Calculations on the pre-reaction complex of the gas-phase protonolysis Al(N(CH₃)₂)3 + CH₃SH → Al(N(CH₃)₂)2(CH₃S) + HN(CH₃)₂ (spin singlet) with ωB97X-D3(BJ) yield a H-N distance (bond that the reaction forms) of 3.28 Å and a H-N Mayer bond order (bond that the reaction forms) of 0.00.

Calculations on the elementary step SiCl₂N(C(CH₃)(NCH₃))(CH₃)* → SiCl₂* + Me-amd* on CoSi₂(110) with mixed Co/Si termination (Me-amd: N,N'-dimethylacetamidinate) with rev-vdW-DF2 (remark: this method missed its lab check) yield an activation barrier from the adsorbed reactant of 0.27 eV.

With dielectric-dependent range-separated hybrid r2SCAN, we obtain for free-standing 2H-MoS₂ monolayer with an adsorbed Cs atom (remark: a shallow level, mostly set by the cell's size; depends on the cell's size; such values missed their lab check) a transition level above valence band (+1/0) of 2.06 eV, a transition level below conduction band (+1/0) of 0.69 eV and a transition level relative to the vacuum level (+1/0) of -4.60 eV.

Calculations on a surface Co atom (bonded to 9 Co, and to C of the adsorbate; level with the adsorbate-free surface's top heavy atom; one of 2 alike) beside intact adsorbed C2H4 on uncovered (0001) face of cobalt (1.19 nm⁻² coverage) with RPBE ΔSCF on r2SCAN+rVV10 geometries (remark: about the mean of a spin-split line) yield a core-level Co 2p3/2 binding-energy shift (relative to the substrate's own line) of -0.14 eV.

Calculations on the Ga primary knock-on atom (PKA) in ordered In₀.₅Ga₀.₅As (CuAu-ordered ZB, knock-on atom with 4 As neighbours, 144-atom box at 0 K, near-[1̄1̄1̄] recoil (≈3° off), 68° off the nearest bond, undeflected path passing 2.2 Å from the In atom 3.5 Å ahead, single 7.57 eV recoil run) with r2SCAN molecular dynamics yield a kinetic energy of the struck atom (at 5.19 fs) of 7.39 eV, a kinetic energy of the struck atom (at 7.67 fs) of 7.22 eV, a kinetic energy of the struck atom (at 12.74 fs) of 6.81 eV, a kinetic energy of the struck atom (at 17.97 fs) of 6.39 eV, a kinetic energy of the struck atom (at 26.13 fs) of 5.75 eV and a kinetic energy of the struck atom (at 40.87 fs) of 4.51 eV.

Calculations on Sb replacing Hf (Sb_Hf) in ordered Hf₀.₅Zr₀.₅O₂ (Pc) (spin-polarized, total moment 0 μB at charge state +1 and 1 μB at charge state 0) with HISS (remark: one charge is never the lowest (negative U); such barriers missed their lab check, and real ones can be far lower) yield a Marcus capture barrier (electron capture at charge +1) of 0.02 eV.

With HISS, we obtain for a Mn–Ga defect pair (Mnᵢ–Ga_Si) in elemental silicon (Si) (spin-polarized, total moment 5 μB at charge state +1 and 4 μB at charge state 0) (remark: such barriers missed their lab check, and real ones can be far lower) a Marcus capture barrier (electron capture at charge +1) of 0.08 eV.

Calculations on the gas-phase abstraction Ru(Me-amd)2(CO)2 + OH → Ru(CH3NC(CH3)NCH2)(Me-amd)(CO)2 + H2O (Me-amd: N,N'-dimethylacetamidinate) with r2SCAN-D4//ωB97X-D3(BJ) (remark: the same calculation in ωB97M-V missed its lab check on transition metals' reaction enthalpies) yield a reaction enthalpy at 298 K of -145.1 kJ/mol.

With r2SCAN on r2SCAN+rVV10 geometries, we obtain for the reaction Si-N + CH3OH → Si-OCH3 + H-N of one molecule with one Si-N bond in amorphous Si2N2O (at one 1.72 Å bond picked for a low transition state, with the attacked Si bonded to 1 O and 3 N, and the leaving N to 3 Si at angles of 87° and 122° to the bond) (remark: barely checked against measurements; a learned potential made the glass; probably about 0.2 eV too low, to judge by coupled cluster on molecules; the attacked bond doesn't fully break) a transition-state energy (relative to the free gas and the empty glass) of 1.42 eV and an activation barrier (from the molecule's lowest state beside the bond) of 1.05 eV.

Calculations on N₂H₄* dissociation to 2 NH₂* on Rh(111) pre-covered with 11.9 F atoms/nm² (simulation cell of 1.01 nm² in the surface plane) with harmonic transition-state theory on optB88-vdW//rev-vdW-DF2 (remark: the same calculation in rev-vdW-DF2 missed its lab check on clean surfaces' barriers; the layer rearranges into a higher form than its reference, and a lower one may exist) yield a log10 of the backward rate constant in s⁻¹ (300 °C, per site at unit coverages) of 1.5.

Calculations on Al(C₂H₅)₃* on Al/Ru-terminated RuAl(110) with rev-vdW-DF2 yield a shortest bond from adsorbate Al to surface Ru of 2.51 Å, a shortest bond from adsorbate Al to surface Al of 2.69 Å, a shortest bond from adsorbate C to surface Ru of 2.33 Å, a longest Al-C bond length within the adsorbate of 2.23 Å, a Al-H bond length within the adsorbate of 1.97 Å and a longest C-C bond length within the adsorbate of 1.53 Å.

Calculations on breakdown of CH₂NH₂ already adsorbed on Si/Ti-terminated Ti₅Si₃(0001) into CH₂* and NH₂* with rev-vdW-DF2 (remark: this method missed its lab check; the program warned about an electronic state) yield an activation barrier from the adsorbed reactant of 0.70 eV.

Calculations on the recoil ejection of Br from the surface of copper (110) (clean starting surface, added bromine coverage 11.2 nm⁻²) (momentum imparted along the outward normal to Br lying 2.79 Å below the uppermost atom and held to the surface by 4 Br-Cu bonds, 0.72 nm² surface cell at 0 K) with PBEsol on r2SCAN geometries (remark: the same calculation in r2SCAN missed its lab check on differences between elements' cohesive energies) yield a frozen-atom removal energy (to take neutral Br far away with every atom frozen) of 3.56 eV.

Calculations on gaseous TiC11H33N3Si3, the monomer of Ti2(hmds)2(C3H9NSi)2(NMe2)2 (C3H9NSi has SMILES C[Si](C)(C)[N-2]) (from the crystal with space group C2/c, 2 formula units per primitive cell) with rev-vdW-DF2 yield a dipole moment of 3.86 D.

Calculations on BAs:Te (F-43m, N_Te = 5.7×10²⁰ cm⁻³, 1.56% of As sites) (periodically repeated neutral dopants, lattice constants fixed at the undoped r2SCAN values, no SOC) with HSE06 on r2SCAN geometries (remark: not checked against measurements) yield a number of free electrons per dopant of 1 and a calculated band gap of the undoped host of 1.821 eV.

With r2SCAN with half a core hole, we obtain for a random O atom in amorphous oxide with a metal composition of In:Ga:Zn = 3:2:1 (no defects) (remark: such values missed their lab check; a learned potential made the glass) a centroid of the O K-edge absorption (over 528 to 548 eV, with 1 eV broadening, calibrated to ZnO's measured peak, mean over 64 sites) of 538.76 eV, a centroid of the O K-edge absorption (over 528 to 548 eV, with 1 eV broadening, calibrated to ZnO's measured peak, lowest of 64 sites) of 538.06 eV, a centroid of the O K-edge absorption (over 528 to 548 eV, with 1 eV broadening, calibrated to ZnO's measured peak, highest of 64 sites) of 539.37 eV, a scatter (1σ) of the centroid of the O K-edge absorption (over 64 sites) of 0.30 eV, a centroid of the O K-edge absorption (over 528 to 548 eV, with 1 eV broadening, calibrated to ZnO's measured peak, mean over the 16 sites where it's bonded to 2 In and 1 Ga) of 538.62 eV and a centroid of the O K-edge absorption (over 528 to 548 eV, with 1 eV broadening, calibrated to ZnO's measured peak, mean over the 6 sites where it's bonded to 2 In and 2 Ga) of 538.80 eV.

With r2SCAN+rVV10, we obtain for the reaction NiI2* → NiI2(g) at the added Ni atom (originally bonded to 4 Cl) on NiCl₂(101̄4) slab with one more NiCl₂ unit (lateral cell area of 1.44 nm²) (remark: not checked against measurements; a lower magnetic state may exist) a desorption energy of the etch product of 1.48 eV.

Calculations on an isolated slab of 6 cation layers cleaved from bulk rutile GeO₂ (P42/mnm) along the (110) plane (1 Hf_Ge in a bare 2×1 cell of 36 Å², dopants in the first subsurface cation layer) with LDA on r2SCAN+rVV10 geometries (remark: the same calculation in r2SCAN+rVV10 missed its lab check) yield a segregation energy from the film's middle (negative if favorable) of -0.160 eV per Hf.

With DFT-HSE06, we obtain for F on O's site next to Hf on Zr's site in monoclinic ZrO2 (P21/c) (charge 0, spin 1/2, on the O site with 3 Zr at a mean 2.09 Å, about C1 symmetry, nucleus: Hf with 6 O at 2.04 to 2.24 Å and 1 F at 2.12 Å, part of the defect, 4.18 Å from the atom with the most spin) a net spin on the atom (in its Voronoi cell) of 0.002 electrons and a net d spin on the atom (in its PAW sphere) of 0.002 electrons.

With LC-ωPBE-D3(BJ)/SMD//B3LYP-D4, we obtain for Si–Ge bond oxidation in SiH₂(OH)-GeH₃ (SiGe model cluster) by aqueous ClO⁻ (3 additional explicit water molecules, 1 M etchant, single-step oxidation) (remark: this method missed its lab check) a Gibbs energy of the reactant complex relative to the separated reactants (25 °C) of 18.3 kJ/mol, a Gibbs energy of the transition state relative to the separated reactants (Si-O forms, Ge-O forms, Si-Ge breaks and O-Cl breaks, 25 °C) of 41.6 kJ/mol and a Gibbs energy of the product complex relative to the separated reactants (25 °C) of -417.9 kJ/mol.

With RPBE//rev-vdW-DF2, we obtain for adsorbed CH₃CH₂CHC → adsorbed CH₃CHCHC + adsorbed H on η2-CuAl(001) with Al/Cu termination, lattice axes labelled so that b < c < a (remark: not checked against measurements) a reaction energy (each species adsorbed separately) of 0.24 eV.

With RPBE//r2SCAN+rVV10, we obtain for the reaction AlI2* + F* + HI(g) → AlI3* + HF(g) at a top Al atom (originally bonded to 6 F) on α-AlF₃(011̄2) at the hexacoordinated surface site (lateral cell area of 1.92 nm²) (remark: not checked against measurements; a state may be metastable) a reaction energy of the ligand's uptake of 1.55 eV.

With r2SCAN on HSE06 geometries, we obtain for a F–B defect pair (F_O–B_Si) in hafnium orthosilicate (HfSiO₄) (I4₁/amd) (charge +1, spin 1/2, about Cs symmetry, nucleus: F with 2 Hf at 2.10 to 2.23 Å, 1 B at 2.23 Å and 1 O at 2.39 Å, part of the defect, 2.42 Å from the atom with the most spin) a net spin on the atom (in its Voronoi cell) of -0.001 electrons.

With LAK + Landauer transport, we obtain for C at the Σ5 (001) twist grain boundary in bcc W (interstitial, 1.0 solute atoms per nm²) (remark: the same calculation in r2SCAN missed its lab check on pure metals' clean boundaries; may not be converged) a specific resistance added to the clean boundary's of -0.3 fΩ m², a specific resistance of 2.00 fΩ m², a mean electron reflection probability of 61.0 % and a Landauer conductance per area of 0.3047 ×10¹⁵ S/m².